| formula | case | functional | remark | mean ICOHP per H–O bond, added H with 1 O neighbours [eV] | average H–O ICOBI of added H atoms coordinated to 1 O |
|---|---|---|---|---|---|
| initially bare rutile SnO2(110) surface at HF coverage of 0.8 nm⁻² | 1.29 nm² slab cell | r²SCAN+rVV10 | from a provisional projection; sensitive to the slab's thickness | -9.20 | 0.75 |